{"formula": "ZrTaF6", "sg": "Fm-3m", "case": "on the lattice of ZrVF6", "xc": "PET-OMat-S (machine-learned potential)", "elastic constant C11 [GPa]": 255.2, "elastic constant C12 [GPa]": 23.80, "elastic constant C44 [GPa]": -9.13}